Simulation summary

MS-PBEl predicts that the (101̄1) hexagonal CaMg₃ surface in P6₃/mmc (11.8 Å thin film) has a work function of 3.36 eV. PBEsol predicts that the (110) cubic AlIrRuTi surface in F4̄3m (8.5 Å thin film) (remark: doubtful) has a work function of 4.65 eV. r2SCAN+rVV10 predicts that the (110) cubic FeLiPtTi surface in F4̄3m (4.2 Å thin film) (remark: doubtful) has a work function of 3.83 eV. HSE06 predicts that the (110) tetragonal FeTi₂ surface in I4/mmm (10.4 Å thin film) has a work function of 4.18 eV. HSE06 gives the (110) surface of Ti5In4Ga in P4/mmm (6.2 Å film) a work function of 4.26 eV. r2SCAN+SOC predicts that the (001) surface of V2W5 in C2/m (13.7 Å film) has a work function of 3.96 eV. rMS-RPBEl gives the (110) tetragonal Au₂GaSb surface in I4̄2d (6.4 Å thin film) (remark: doubtful: the cell's symmetry or starting geometry may have kept it from a lower structure) a work function of 4.51 eV. vdW-DF3-opt1 predicts that the (110) surface of NiCuZnAl in F-43m (6.1 Å film) has a work function of 4.92 eV. r2SCAN predicts that the (110) surface of PbFe2SnO6 in Pmn21 (8.9 Å film) (remark: not the ground state) has a work function of 4.82 eV. PBEsol predicts that the (101) tetragonal Ag₂Au₄Ca surface in I4/mmm (12.8 Å thin film) has a work function of 4.71 eV. WC gives the (110) tetragonal SeTeY₂ surface in P4mm (14.5 Å thin film) a work function of 2.80 eV. SCAN+rVV10 predicts that the (100) surface of HfTi2O in Cmmm (4.6 Å film) has a work function of 3.95 eV. optPBE-vdW predicts that the (010) orthorhombic CHfN₄Zr₄ surface in Imm2 (9.1 Å thin film) has a work function of 2.62 eV. r2SCAN predicts that a film with its surfaces parallel to the (101̄0) planes of TiV₂ (thickness ~13 Å, Nb replacing the outermost V atoms) has a work function of 3.84 eV. HSE06 gives the (001) tetragonal HfIn₂ surface in I4₁/amd (13.4 Å thin film) a work function of 3.86 eV. vdW-DF3-opt2 gives a (110) film of MgYPdAu (about 12 Å thick, with Cu for the outermost Au) a work function of 3.52 eV. r2SCAN predicts that the (110) tetragonal Cu₄PdY₅ surface in P4/mmm (7.3 Å thin film) has a work function of 3.22 eV. HSE06 gives a film with its surfaces parallel to the (001) planes of CY₂ (thickness ~8 Å, Sc replacing the outermost Y atoms) (remark: doubtful: this k-mesh is coarse for a metal) a work function of 2.84 eV. r2SCAN+SOC predicts that a neutral vacant sulfur site (Va_S) (next to 1 Mo and 2 Zr) in a sheet of MoS₆WZr (27-site supercell) has a work function of 5.73 eV. PBEsol gives the (100) surface of Sc2MoSi2 in P4/mbm (6.7 Å film) a work function of 3.75 eV. PBEsol gives the (101) tetragonal CaFe₂Si₂ surface in I4/mmm (10.8 Å thin film) a work function of 4.54 eV. HSE06 predicts that the (100) orthorhombic AlTi₄ surface in Imma (6.6 Å thin film) has a work function of 4.34 eV. PBEsol predicts that the (001) tetragonal LaPd₄Sn₂ surface in P4₂/mnm (8.5 Å thin film) has a work function of 4.36 eV. mTASK gives the (101̄0) hexagonal Ge₂HfRh₃ surface in P6₃/mmc (11.0 Å thin film) a work function of 4.14 eV. HSEsol predicts that the (100) surface of Pt4Si in P4/nmm (3.9 Å film) has a work function of 5.34 eV. r2SCAN gives a substitutional bromine impurity at the tellurium site (Br_Te) in a sheet of S₃TaTeW (1 out of 6) (remark: doubtful) a work function of 5.78 eV. HISS gives the (010) monoclinic Al₂InN₄Sc surface in C2/m (4.6 Å thin film) (remark: doubtful: the run may have ended in a false, metastable or unconverged electronic or spin state) a work function of 4.46 eV. r2SCAN predicts that the (101̄0) hexagonal Pd₃Ta surface in P6₃/mmc (14.2 Å thin film) has a work function of 4.75 eV. TASK predicts that the (010) monoclinic C₄Hf₂NbW surface in C2/m (6.3 Å thin film) has a work function of 2.96 eV. MS1 gives the (010) surface of Fe2Co2Al7 in C2/m (7.4 Å film) (remark: doubtful) a work function of 3.90 eV. r2SCAN predicts that the (101) surface of V4GaGe in P4/mmm (11.7 Å film) (remark: doubtful) has a work function of 3.15 eV. PBEsol+D3 gives a neutral vacant indium site (Va_In) in a sheet of InS₃Si (30-site supercell) (remark: doubtful) a work function of 5.25 eV.